When thermal ALD of Ni on Ni(111) from Ni(iPr-dad)2, then H2 (doses: 10 Pa for 2 s then 100 Pa for 10 s, with 5 s purges, iPr-dad: 1,4-diisopropyl-1,4-diazabutadiene) is calculated with a mean-field microkinetic model on r²SCAN+rVV10//rev-vdW-DF2 (worse than guessing on published processes) (remark: this model missed its lab check; the model has no sink for the precursor's carbon, so any that stays limits growth; no growth of Ni, with solid C favoured; that may be false, as this functional puts deposition too far uphill), the net Ni deposition per ALD cycle at 100 °C is 0.00 atoms/nm² and the net Ni deposition per ALD cycle at 200 °C is 0.13 atoms/nm².